DFT results

Calculations on the (11-20) surface of Ga5As4Sb in R3m (8.3 Å film) with GGA-PBE yield an E_surf of 0.49 J/m2.

Calculations on the (100) InO₃Sc surface in C2/m, No. 12 (17.2 Å film) with GGA-PBEsol yield an E_surf of 0.99 J/m2.

Experiment gives Cu (Fm-3m) a mean surface energy of 1.725 J/m² (crystal-vapour). With EAM (force field), we obtain for the (111) surface of Cu in Fm-3m (12.6 Å film) an E_surf of 1.50 J/m2.

With GGA-PBEsol, we obtain for the (100) AuIn₄ surface in C2/m, No. 12 (12.3 Å film) an E_surf of 0.53 J/m2.

Calculations on a (100) slab of MoP₂ (molybdenum diphosphide) in C2/m, No. 12 (11.1 Å film) with DFT-LDA (remark: doubtful: it includes the strain energy of another functional's geometry) yield an E_surf of 1.83 J/m2.

Calculations on the (110) rock salt rubidium bromide surface (19.4 Å film) with PBE+D3 (remark: doubtful: it includes the strain energy of another functional's geometry) yield an E_surf of 0.39 J/m2.

In the lab, SiO2 (phase not stated) shows a mean surface energy of 0.2577 J/m² (powder, filler surface in air, sum of dispersion and polar components, gravimetric wetting measurement). Calculations on a (001) slab of low cristobalite (silicon(IV) oxide) (7.0 Å film) with GGA-PBEsol yield an E_surf of 2.07 J/m2.

Calculations on the (100) surface of Fe2Ni3 in C2/m (7.2 Å film) with GGA-PBEsol yield an E_surf of 2.74 J/m2.

With GGA-PBE, we obtain for the (010) ordered PbSe₀.₅Te₀.₅ surface in Pmc2₁, No. 26 (15.0 Å film) (remark: doubtful: it includes the strain energy of another functional's geometry) an E_surf of 0.24 J/m2.

When Co (Fm-3m) is measured, the mean surface energy is 2.282 J/m² (high temperature, near melting point). Calculations on the (001) beta-cobalt metal surface (3.5 Å film) with RPBE (remark: doubtful: it includes the strain energy of another functional's geometry) yield an E_surf of 2.17 J/m2.

Calculations on the (010) ordered Hf₀.₅Zr₀.₅O₂ surface in P2₁/m, No. 11 (7.1 Å film) with GGA-PBEsol yield an E_surf of 1.14 J/m2.

Calculations on the (110) surface of Li2LuIn in Fm-3m (7.2 Å film) with GGA-PBE yield an E_surf of 0.97 J/m2.

Calculations on the (10-10) wurtzite aluminium arsenide surface in P6₃mc, No. 186 (14.0 Å film) with DFT-LDA (remark: doubtful: it includes the strain energy of another functional's geometry) yield an E_surf of 0.78 J/m2.

With PET-OMat-S (machine-learned potential), we obtain for the (10-10) surface of Hf2ZrCN2 in P-3m1 (5.6 Å film) an E_surf of 2.55 J/m2.

With PET-MAD-S 1.6 (machine-learned potential), we obtain for the (11-20) PbSSnTe surface in R3m, No. 160 (4.3 Å film) an E_surf of 0.15 J/m2.

Calculations on the (0001) tellurium-I surface (10.0 Å film) with PBEsol+D3 (remark: doubtful: it includes the strain energy of another functional's geometry) yield an E_surf of 0.76 J/m2.

Calculations on the (010) surface of Cd3ZnSe2Te2 in Cm (11.1 Å film) with rSCAN (remark: doubtful: it includes the strain energy of another functional's geometry) yield an E_surf of 0.27 J/m2.

Calculations on the (11-20) surface of CoFe in R-3m (8.7 Å film) with MACE-MPA-0 (machine-learned potential) yield an E_surf of 2.38 J/m2.

With PBE+D3(BJ), we obtain for the (11-20) CGeSi₂ surface in R3m, No. 160 (7.0 Å film) an E_surf of 1.43 J/m2.

Calculations on the (001) surface of PdSi in P4/nmm (20.1 Å film) with MACE-MPA-0 (machine-learned potential) yield an E_surf of 1.21 J/m2.

With GGA-PBE, we obtain for the (11-20) ordered Ga₀.₅Al₀.₅N surface in P3m1, No. 156 (4.8 Å film) an E_surf of 2.01 J/m2.

With r2SCAN meta-GGA, we obtain for the (100) surface of Ga3NAs2 in Imm2 (5.7 Å film) (remark: doubtful: it includes the strain energy of another functional's geometry) an E_surf of 0.76 J/m2.

Calculations on the (010) Nb₂SnV surface in Ama2, No. 40 (3.7 Å film) with PET-OMat-S (machine-learned potential) yield an E_surf of 1.91 J/m2.

Calculations on the (001) BaGe₂Sn surface in Cmcm, No. 63 (7.8 Å film) with DFT-LDA yield an E_surf of 0.69 J/m2.